DFT results

## surface reaction MoO2Cl2* → MoO2Cl* + Cl* on silicon-terminated Mo3Si(110) precovered with 7.4 CH3/nm², 1.35 nm² cell
harmonic transition-state theory on RPBE//rev-vdW-DF2 results
remark: the layer has a lower arrangement that the search missed; the saddle has no imaginary mode on a rigid slab; the surface itself rearranges; the layer rearranges into a higher form than its reference, and a lower one may exist; may be too fast, as any rise to the separated fragments isn't counted
log10 of the reactive sticking coefficient at 300 °C, neglecting site blocking by the layer: -28.0

## reaction NbBr5* → NbBr4* + Br* on Si-terminated NbSi2(10-12) precovered with 6.5 Br per nm², 1.53 nm² cell
harmonic transition-state theory on optB88-vdW//rev-vdW-DF2 results
remark: the same calculation in rev-vdW-DF2 missed its lab check on clean surfaces' barriers; the surface itself rearranges; the barrier may be far too high, as the top wasn't joined to the reactant; any barrier to entering the layer is left out; no saddle, as the path falls straight to the products; may be too fast, as any rise to the separated fragments isn't counted
log10 of the reactive sticking coefficient at 300 °C, neglecting site blocking by the layer: -2.6

## loss of one H atom from adsorbed CH3CH2OH to the Ru(0001) surface, leaving CH2CH2OH* and H*, at a CH2CHCHCH2 precoverage of 2.0 per nm², 1.02 nm² cell
harmonic transition-state theory on rev-vdW-DF2 results
remark: this method missed its lab check on clean surfaces' barriers; any barrier to entering the layer is left out
log10 of the reactive sticking coefficient at 300 °C, neglecting site blocking by the layer: -5.0

## reaction MoCp2Cl2* → Mo(cyclo[CCHCHCHCH])CpCl2* + H* on Mo(110) precovered with 11.4 O per nm², 1.75 nm² cell
harmonic transition-state theory on rev-vdW-DF2 results
remark: this method missed its lab check on clean surfaces' barriers; the layer has a lower arrangement that the search missed; the layer rearranges into a higher form than its reference, and a lower one may exist; any barrier to entering the layer is left out; may be too fast, as any rise to the separated fragments isn't counted
log10 of the reactive sticking coefficient at 300 °C, neglecting site blocking by the layer: 0.0

## reaction HI* → H* + I* on Ni-terminated δ-Ni2Si(100) (axes b < a < c) precovered with 6.7 I per nm², 1.05 nm² cell
harmonic transition-state theory on rev-vdW-DF2 results
remark: this method missed its lab check on clean surfaces' barriers; the barrier may be too high, as the path starts above the reactants' lowest state; any barrier to entering the layer is left out; the saddle is mainly another motion than the bond's breaking
log10 of the reactive sticking coefficient at 300 °C, neglecting site blocking by the layer: -0.3

## transfer of one hydrogen atom from N2H4* to the surface, leaving NH2NH*, on Rh(211) initially covered with 1.7 Cp rings/nm², 1.78 nm² cell
harmonic transition-state theory on r2SCAN+rVV10//rev-vdW-DF2 results
remark: the same calculation in rev-vdW-DF2 missed its lab check on clean surfaces' barriers; the search may have missed a lower arrangement of the layer; any barrier to entering the layer is left out; the slab's lower magnetic state isn't used
log10 of the reactive sticking coefficient at 300 °C, neglecting site blocking by the layer: 0.0

## reaction Ir(EtCp)(CO)2* → Ir(CO)2* + (EtCp)* on Ir(111) precovered with 7.4 O per nm², 1.61 nm² cell
harmonic transition-state theory on RPBE//rev-vdW-DF2 results
remark: may be too fast, as any rise to the separated fragments isn't counted
log10 of the reactive sticking coefficient at 300 °C, neglecting site blocking by the layer: -16.5

## AlCl3* dissociation to AlCl2* + Cl* on the Al/Ni termination of NiAl(110), Cp-precovered at 3.7 nm⁻², 1.64 nm² cell
harmonic transition-state theory on r2SCAN+rVV10//rev-vdW-DF2 results
remark: the same calculation in rev-vdW-DF2 missed its lab check on clean surfaces' barriers; the saddle has no imaginary mode on a rigid slab; any barrier to entering the layer is left out; may be too fast, as any rise to the separated fragments isn't counted
log10 of the reactive sticking coefficient at 300 °C, neglecting site blocking by the layer: -3.1

## reaction Ru(acac)2(CO)2* → Ru(acac)2(CO)* + CO* on Al-terminated RuAl(100) precovered with 14.9 Al per nm², 1.61 nm² cell, acac: acetylacetonate
harmonic transition-state theory on rev-vdW-DF2 results
remark: this method missed its lab check on clean surfaces' barriers; the layer is metastable; may be too fast, as any rise to the separated fragments isn't counted
log10 of the probability of reaction per surface impingement from the gas at 300 °C: -1.8

## the reaction SiH3CH3* → SiH2CH3* + H* on Si-terminated tetragonal MoSi2(112) precovered with 12.1 O per nm², 1.24 nm² cell
harmonic transition-state theory on r2SCAN+rVV10//rev-vdW-DF2 results
remark: the same calculation in rev-vdW-DF2 missed its lab check on clean surfaces' barriers; the layer has a lower arrangement that the search missed; the surface itself rearranges; may include a further rebuilding of the surface
log10 of the reactive sticking coefficient at 300 °C, neglecting site blocking by the layer: -10.9

## reaction Co(EtCp)2* → Co(EtCp)* + (EtCp)* on Si-terminated CoSi2(111) precovered with 4.7 I per nm², 1.49 nm² cell
harmonic transition-state theory on rev-vdW-DF2 results
remark: this method missed its lab check on clean surfaces' barriers; DFT didn't follow the whole path; may be too fast, as any rise to the separated fragments isn't counted
log10 of the reactive sticking coefficient at 300 °C, neglecting site blocking by the layer: -13.5

## reaction H2* → 2 H* on Al-terminated γ-TiAl(110) precovered with 10.2 CH3 per nm², 1.37 nm² cell
harmonic transition-state theory on RPBE//rev-vdW-DF2 results
remark: the layer has a lower arrangement that the search missed; the surface itself rearranges; counts from the reactant's rearranged layer; may include a further rebuilding of the surface
log10 of the reactive sticking coefficient at 300 °C, neglecting site blocking by the layer: -15.1

## the reaction Si3H8* → SiH3SiH2SiH2* + H* on Co/Si-terminated CoSi(100) precovered with 0.6 iPr-dad per nm², 1.56 nm² cell, iPr-dad: 1,4-diisopropyl-1,4-diazabutadiene
harmonic transition-state theory on RPBE//rev-vdW-DF2 results
log10 of the reactive sticking coefficient at 300 °C, neglecting site blocking by the layer: 0.0

## SiH2I2(ads) → SiH2I(ads) + I(ads) on C54 TiSi2(111) (Si termination, N(CH3)2 precoverage 3.7 nm⁻²), 1.36 nm² cell
harmonic transition-state theory on rev-vdW-DF2 results
remark: this method missed its lab check on clean surfaces' barriers; the layer rearranges into a higher form than its reference, and a lower one may exist; any barrier to entering the layer is left out
log10 of the reactive sticking coefficient at 300 °C, neglecting site blocking by the layer: -6.5

## Si2H6* dissociation to 2 SiH3* on the Si termination of TaSi2(10-12), precovered with 9.2 Cl per nm², 1.53 nm² cell
harmonic transition-state theory on RPBE//rev-vdW-DF2 results
remark: the layer has a lower arrangement that the search missed; the surface itself rearranges; counts from the reactant's rearranged layer; the top may be too high, as its layer is in a higher form than the reactant's; may include a further rebuilding of the surface; the layer is metastable; only an estimate, as no saddle converged
log10 of the reactive sticking coefficient at 300 °C, neglecting site blocking by the layer: -40.4

## C2H2* dissociation to 2 CH* on CoAl(110) (mixed Al/Co termination) with an AlCl coverage of 4.4 nm⁻², 0.91 nm² cell
harmonic transition-state theory on RPBE//rev-vdW-DF2 results
remark: the barrier may be too high, as the path starts above the reactants' lowest state; any barrier to entering the layer is left out
log10 of the reactive sticking coefficient at 300 °C, neglecting site blocking by the layer: -0.4

## CuI* → Cu* + I* on θ-CuAl2(001) terminated by Al, C2H5-precovered at 6.2 per nm², 1.46 nm² cell
harmonic transition-state theory on RPBE//rev-vdW-DF2 results
remark: the layer has a lower arrangement that the search missed; the barrier may be too high, as the path starts above the reactants' lowest state; the saddle has no imaginary mode on a rigid slab; the surface itself rearranges
log10 of the reactive sticking coefficient at 300 °C, neglecting site blocking by the layer: -0.2

## the reaction SiH3CH3* → CH3* + SiH3* on Si-terminated tetragonal WSi2(112) precovered with 14.5 Si per nm², 1.24 nm² cell
harmonic transition-state theory on optB88-vdW//rev-vdW-DF2 results
remark: the same calculation in rev-vdW-DF2 missed its lab check on clean surfaces' barriers; the surface itself rearranges; the layer rearranges into a lower form than its reference; the search may have missed a lower arrangement of the layer
log10 of the probability of reaction per surface impingement from the gas at 300 °C: -14.1

## reaction Ni(CH2CHCH2)(Cp)* → Ni(cyclo[CCHCHCHCH])(CH2CHCH2)* + H* on Ni/Si-terminated NiSi(111) precovered with 2.6 H per nm², 1.16 nm² cell
harmonic transition-state theory on r2SCAN+rVV10//rev-vdW-DF2 results
remark: the same calculation in rev-vdW-DF2 missed its lab check on clean surfaces' barriers; the layer rearranges into a higher form than its reference, and a lower one may exist; any barrier to entering the layer is left out; may be too fast, as any rise to the separated fragments isn't counted
log10 of the reactive sticking coefficient at 300 °C, neglecting site blocking by the layer: -0.6

## reaction IrCl3* → IrCl2* + Cl* on Si-terminated IrSi(011) (axes b < a < c) precovered with 3.8 N(CH3)2 per nm², 1.57 nm² cell
harmonic transition-state theory on optB88-vdW//rev-vdW-DF2 results
remark: the same calculation in rev-vdW-DF2 missed its lab check on clean surfaces' barriers; the saddle has no imaginary mode on a rigid slab; the layer rearranges into a higher form than its reference, and a lower one may exist; an earlier saddle may be higher; may be too fast, as any rise to the separated fragments isn't counted
log10 of the reactive sticking coefficient at 300 °C, neglecting site blocking by the layer: 0.0